aqueous [CrCl6]³⁻, octahedral, quartet by ωB97M-V/SMD//B3LYP-D4 with no outer waters => Wiberg index for the chromium–chlorine bond 0.45
aqueous [CrCl2(OH)2(H2O)2]⁻, octahedral, quartet by ωB97M-V/SMD//B3LYP-D4 with no outer waters => Wiberg index for the chromium–chlorine bond 0.44, smallest Wiberg bond order among the Cr–OH bonds 0.60, Cr–OH Wiberg bond order (highest value) 0.62, lowest Cr–OH2 Wiberg bond index 0.21, max Wiberg BO for Cr–aqua bonds 0.22